DFT results

r2SCAN+rVV10 predicts that a (01-18)-oriented MgZnTeSe surface (space group R3m) has a surface energy σ of 0.51 J/m2.
r2SCAN+rVV10 predicts that the (110) surface of K2PdP2 (space group Cmcm) has a surface energy σ of 0.38 J/m2.
r2SCAN+rVV10 gives a (20-1)-oriented Li2Sn2S3 surface (space group C2/m) a surface energy σ of 0.34 J/m2.
r2SCAN+rVV10 predicts that a (211)-oriented NaThSb2 surface (space group Pbcm) has a surface energy σ of 0.62 J/m2.